Computed values

r²SCAN gives Ba3Sc(CO3)F7 [Cmcm] a shear modulus of elasticity of 22.5 GPa, an elastic modulus (E) of 60.4 GPa, a Poisson's ratio of 0.34, a density of 4.68 g/cm3, a bulk modulus (K) of 62.7 GPa and an elastic anisotropy index Aᵁ of 1.2. r2SCAN+rVV10 predicts that KZnSbSe3 [P21/m] has a calculated electronic band gap of 1.68 eV. r²SCAN predicts that Ti2CrRu [P4/mmm] has an abs(C_Q) for Cr of 5.78 MHz, a highest NQR transition frequency for Cr of 2.89 MHz, a principal EFG component V_zz at the Ru site of -2.61 ×10²¹ V/m², an asymmetry parameter of the electric field gradient at Ru of 0.00, an abs(C_Q) for Ru of 29.0 MHz and a highest NQR transition frequency for Ru of 8.71 MHz. r²SCAN gives the 193Ir Mössbauer parameters of Zr2Ir3Si [R-3m] an isomer shift (IS) at the Ir site relative to Ir metal of 0.62 mm/s. r²SCAN gives hcp Dy [P63/mmc] a mean imaginary part of the interband dielectric function from 800 to 2500 nm of 25. r²SCAN gives Ti2Sn [P6_3/mmc] a PDOS(E_F) of titanium 3d orbitals per eV per atom of Ti of 0.35, a PDOS(E_F) of tin 5s orbitals per eV per atom of Sn of 0.001 and a PDOS(E_F) of tin 5p orbitals per eV per atom of Sn of 0.023. r²SCAN gives Ba2Ir3As4 [Fmmm] a PDOS(E_F) of barium 5d orbitals per eV per atom of Ba of 0.47, a PDOS(E_F) of iridium 5d orbitals per eV per atom of Ir of 0.93, a PDOS(E_F) of arsenic 4s orbitals per eV per atom of As of 0.018 and a PDOS(E_F) of arsenic 4p orbitals per eV per atom of As of 0.61. HSE predicts that CsMn(PO4)2 [C2/m] has a maximum absolute local magnetic moment on Mn (atomic-sphere integration) of 2.59 μB and a maximum absolute local magnetic moment on O (atomic-sphere integration) of 0.19 μB. r²SCAN predicts that La2AlSn [Amm2] has a plasma frequency of 2.47 eV, a √⟨v_F²⟩ of 3.93 ×10⁵ m/s, an electrical resistivity times electron MFP of 34.4 ×10⁻¹⁶ Ω m², a lowest Drude plasma frequency of 1.67 eV, a maximum plasma energy ħω_p of 3.47 eV and an electrical resistivity times electron mean free path (ρ·λ) for transport along the best axis of 17.8 ×10⁻¹⁶ Ω m². r2SCAN+SOC gives Ca5Ge2Te2 [Cmce] a r2SCAN gap with SOC of 1.27 eV. r²SCAN predicts that La3Mg2Ag [Cmmm] has a real permittivity ε′ at 633 nm of -7.1 and an imaginary permittivity ε″ at 633 nm of 15. r²SCAN predicts that ScAg3In [Cmcm] has a stiffness coefficient c11 of 174 GPa, a stiffness coefficient c12 of 81.6 GPa, a stiffness coefficient c13 of 41.1 GPa, a stiffness coefficient c22 of 126 GPa, a stiffness coefficient c23 of 80.6 GPa and a stiffness coefficient c33 of 160 GPa. HSE gives NaTl3U2S6 [C2/m] a calculated electronic band gap of 1.87 eV. r²SCAN gives Rh3Pt5 [I-4m2] a calculated electronic band gap of 0.00 eV. r²SCAN gives Mn4SiSb2 [I4/mcm] a mean net atomic charge of Mn from Bader analysis of 0.55 e, a mean net atomic charge of Si from Bader analysis of -0.83 e and a mean net atomic charge of Sb from Bader analysis of -0.69 e. r2SCAN+rVV10 gives C26H38N2 [P-1] an average Bader volume of C of 9.3 Å^3, an average Bader volume of H of 7.0 Å^3 and an average Bader volume of N of 12.1 Å^3.